Calculated properties

Q: What does DFT (PBE) give for the (100) facet of PrSbTe (P4/nmm) (4.4 Å thick film)?
A: The theoretical band gap is 0.00 eV.

Q: What does DFT (PBEsol) give for a neutral V_K center in potassium hexabromoosmate (Fm-3m) (36-atom cell, chemical potentials of the pure elements)?
A: The formation energy is 3.58 eV.

Task: estimate the r2SCAN meta-GGA result for the (100) facet of InNi2La2 (P4/mbm) (3.8 Å thick film).
Answer: work function 2.37 eV

Task: estimate the SCAN result for VBiS2Se2 (Pm) (remark: doubtful).
Answer: density of states within about 0.2 eV of the Fermi level 0.146 states/eV per atom

Task: estimate the r2SCAN meta-GGA result for a Ga_Sn center in SnGe6Si (P3m1) (1-in-4 replacement).
Answer: substitution energy -0.43 eV

Task: estimate the SevenNet-0+D3(BJ) (machine-learned potential) result for a neutral Be_Ge center in Be2Li2GeS (P4mm) (24-atom cell, chemical potentials of the pure elements).
Answer: formation energy 1.74 eV

Task: estimate the PET-OMAD-S+D3(BJ) (machine-learned potential) result for InScN2 (P4/mmm).
Answer: volume 11.6 Å³/atom

Q: What does DFT (PBE) give for the (10-10) surface of LiCu2Cd (P63/mmc) (3.7 Å film)?
A: The density of states within about 0.2 eV of the Fermi level is 0.285 states/eV per atom.

Task: estimate the r2SCAN meta-GGA result for TiGeSi (F222).
Answer: lattice constant a 4.901 Å, lattice constant b 8.429 Å and lattice constant c 8.647 Å

Q: What does DFT (PBEsol) give for the (0001) facet of beta-tin nitride (3.4 Å thick film)?
A: The surface energy is 0.91 J/m2.

Q: What does MACE-MPA-0 (machine-learned potential) give for ZrHfCo4Si3Ge (Amm2)?
A: The bulk modulus is 181 GPa.

Q: What does DFT (PBEsol) give for ZnMgSSe (Cm)?
A: The volume is 23.0 Å³/atom.

Task: estimate the PW91 result for Al6SbP2As3 (P31m).
Answer: theoretical smallest direct gap 1.733 eV

Q: What does r2SCAN+rVV10 give for a 2D form of hexagonal graphite (carbon) (N = 3 layers)?
A: The cleavage energy is 0.47 J/m2.

Task: estimate the PBE+D3 result for the (10-10) facet of GaAl5N6 (P31m) (4.7 Å thick film).
Answer: electron affinity 3.47 eV

Task: estimate the RPBE result for the (11-20) surface of Pb2SeTe (R-3m) (6.8 Å film) (remark: doubtful: it includes the strain energy of another functional's geometry).
Answer: surface energy 0.42 J/m2